Computed values

marcasite RuP2 / derived from DFT (r2SCAN) / energy gap E_g of the r²SCAN calculation used as input to G₀W₀: 0.63 eV
Cu2MgSiS4 (Pmn21) / derived from DFT (r2SCAN) / energy gap E_g of the r²SCAN calculation used as input to G₀W₀: 2.18 eV
corundum-type Ga2O3 / derived from DFT (r2SCAN) / energy gap E_g of the r²SCAN calculation used as input to G₀W₀: 3.57 eV
OsAsTe (P2_1/c) / derived from DFT (r2SCAN) / energy gap E_g of the r²SCAN calculation used as input to G₀W₀: 0.50 eV
OsSbTe (P2_1/c) / derived from DFT (r2SCAN) / energy gap E_g of the r²SCAN calculation used as input to G₀W₀: 0.96 eV
Lu4Hf3O12 (P-1) / derived from DFT (r2SCAN) / energy gap E_g of the r²SCAN calculation used as input to G₀W₀: 4.90 eV
CaAs2O6 (P-31m) / derived from DFT (r2SCAN) / energy gap E_g of the r²SCAN calculation used as input to G₀W₀: 4.49 eV
ZrP2Se6 (R3) / derived from DFT (r2SCAN) / energy gap E_g of the r²SCAN calculation used as input to G₀W₀: 1.94 eV